First-principles data

triclinic Ir₄BiSb₃P₄ (P1) by PBEsol → isotropic shear modulus μ (Hill approximation) 98.36 GPa, E_VRH 245.3 GPa, frequency of the highest optical mode at Γ in the computed cell 470.4 1/cm, excess enthalpy over a mechanical mixture of P21/c IrSbP and P21/c IrBiP 6.343 meV per atom, Hill-averaged Poisson ratio 0.247, longitudinal acoustic velocity (polycrystalline average) 5.190 km/s
orthorhombic ZrSnO₄ (Cmmm) by r2SCAN+D3(BJ)-ATM → static k value 18
monoclinic ordered Sr₀.₂₅Ca₀.₇₅Ge (Cm) by HSE12s → calculated band gap 0.0 eV
orthorhombic ZrHf₃CN₃ (Amm2) by PBEsol → ΔH_f -1.7 eV atom⁻¹
tetragonal RhPt₂Zn (I4̄m2) by PBEsol → V/N 14 Å^3/atom
HfZr3Ge4Sb4 (I4mm) by r²SCAN → calculated density 8.077 g/cm3, mean nearest-neighbour (NN) spacing 2.843 Å, lattice parameter along the a axis 5.397 Å, c 17.36 Å, average distance from Hf to its 9 nearest neighbors 2.939 Å, average distance from Zr to its 9 nearest neighbors 2.947 Å
tetragonal La₂ScSnN (P4/mmm) by r²SCAN → V/N 24 Å^3/atom
trigonal Ti₅VAl₂C₄ (P3m1) by HSE06 → V/N 12 Å^3/atom